Computed values

| formula | symmetry | system | functional | remark | result |
|---|---|---|---|---|---|
| carbon | Fd-3m | interstitial N (N_{i}), charge state q = 0, spin S = 1/2, defect density 1×10²⁰ cm⁻³ | r2SCAN + T-matrix and Boltzmann transport | this method missed its lab check; leaves out scattering by the defect's spin or reorientation | lattice thermal conductivity at 300 K (with only the defect's force-constant change, as if it had no mass) 995 W/(m K) |
| amorphous form of In2O3 | - | In atom (bonded to 6 O at 2.03 to 2.36 Å), pristine structure from quench run 1 | r2SCAN with semicore states | such values missed their lab check, which had only other elements; a learned potential made the glass | quadrupole coupling C_Q of ¹¹⁵In -287 MHz |
| fluorinated α-Al2O3(0001), with 15.3 F per nm² | - | reaction AlCl3* → Al vacancy + AlCl3(g) at a top Al atom (originally bonded to 3 O and 3 F), 1.37 nm² cell | ωB97M-V//r2SCAN+rVV10 | not checked against measurements; a state may be metastable | desorption energy of the etch product 1.68 eV |
| the reaction CHCHC* → CHC* + CH* on Rh(111) precovered with 4.0 N per nm² | - | 1.01 nm² cell | harmonic transition-state theory on rev-vdW-DF2 | this method missed its lab check on clean surfaces' barriers | log10 of the forward rate constant in s⁻¹ (200 °C) 1.1; log10 of the forward rate constant in s⁻¹ (300 °C) 3.2; log10 of the forward rate constant in s⁻¹ (400 °C) 4.8; log10 of the backward rate constant in s⁻¹ (300 °C, per site at unit coverages) 4.5 |
| HF-mediated hydrolytic cleavage of the Si–Cl bond of Si(OH)3-Cl in water | - | 1 M etchant, +3 explicit H2O, direct reaction, no adduct formed | LC-ωPBE-D3(BJ)/SMD//B3LYP-D4 | this method missed its lab check | Gibbs energy of the reactant complex relative to the separated reactants (25 °C) 25.6 kJ/mol; Gibbs energy of the transition state relative to the separated reactants (Si-O forms, Si-Cl breaks and 2 H transfers, 25 °C) 56.0 kJ/mol; Gibbs energy of the product complex relative to the separated reactants (25 °C) -6.7 kJ/mol |
| calcium fluoride | Fm-3m | H–H complex (H_{i}–H_{i}), charge 0, atom: Ca with 8 F at 2.34 to 2.38 Å and 1 H at 2.55 Å, 2.5 Å from the defect | HSE06 ΔSCF on r2SCAN geometries | such values missed their lab check, which had only other elements | core-level Ca 2p binding-energy shift (relative to the perfect crystal) 0.11 eV |
| Al/V co-substituted HfO2 (monoclinic, P21/c) with cation fractions of 3.12% and 3.12%, respectively | - | zero stress, one Hf30AlVO64 special quasirandom structure (SQS) | HSE06 | - | mean static permittivity (at fixed strain) 18.3; lowest principal static permittivity (at fixed strain) 15.1; middle principal static permittivity (at fixed strain) 18.9; highest principal static permittivity (at fixed strain) 20.9 |
| CsCl-structured IrAl(110) dosed with 4.0 Cl atoms per nm² at random positions and annealed | - | averaged over 2 configurations, surface cell area 101 Å² | PBEsol with spin–orbit coupling + Boltzmann transport | the same calculation in r2SCAN missed its lab check on pure metals; a wider cell would probably scatter more | diffuseness 1 - p of electron scattering (share of drift momentum lost, 0 if specular) 0.369; added resistivity times thickness per surface of a thick film (averaged over current directions) 16.00 μΩ cm nm; added resistivity times thickness per surface of a thick film (current along [001]) 10.82 μΩ cm nm; added resistivity times thickness per surface of a thick film (current along [1-10]) 21.02 μΩ cm nm |
| reaction NiO(EtCp)* → NiO* + (EtCp)* on Ni(111) | - | - | RPBE//rev-vdW-DF2 | this method puts whole depositions too far uphill | reaction energy (each species adsorbed separately) 0.82 eV |
| SiH(OH)3 → SiH(OH)2 + OH (gas phase) | - | - | ωB97M-V//ωB97X-D3(BJ) | not checked against measurements | bond dissociation energy at 0 K 5.82 eV |
| reaction 3 Rh(CH2CHCH2)(CO)2(g) + 8 SiH3Cl(g) → Rh3Si4(s) + 3 CH3CHCH2(g) + 4 SiCl2(g) + 6 CO(g) + 21/2 H2(g) | - | - | ωB97M(2) with measured sublimation enthalpies and rev-vdW-DF2's formation energy of the solid | the same calculation in ωB97M-V missed its lab check | reaction enthalpy at 298 K 0.73 eV |
| thermal ALD of Ir on Ir(111) from Ir(C2H4)2Cp, then chd | - | doses: 10 Pa for 2 s then 100 Pa for 10 s, with 5 s purges, chd: 1,3-cyclohexadiene | a mean-field microkinetic model on r2SCAN+rVV10//rev-vdW-DF2 (worse than guessing on published processes) | this model missed its lab check; the model has no sink for the precursor's carbon, so any that stays limits growth; no sign that the precursor is stable | highest temperature of the ALD window (scanned from 50 to 400 °C) 275 °C |